compound & theory & remark & result \\
\hline
tetragonal TeO$_2$(101)/cubic SiC$_2$N$_4$(100) & r2SCAN+rVV10 with HSE06 band edges & - & valence band step from the substrate to the film -0.26 eV; conduction band step from the substrate to the film -1.69 eV \\
orthorhombic Cu$_3$Sn(100)/cubic BAs(110) stack & r2SCAN+rVV10 with HSE06 band edges & this method failed a lab check: a barrier's change between two metals on one substrate & n-SBH 1.34 eV; p-SBH 0.41 eV \\